trigonal ordered Ga₀.₅Al₀.₅As₀.₅Sb₀.₅ (space group P3m1, no. 156), (11-20) surface, slab thickness = 8.5 Å by DFT-LDA => conduction band minimum below the vacuum level 4.24 eV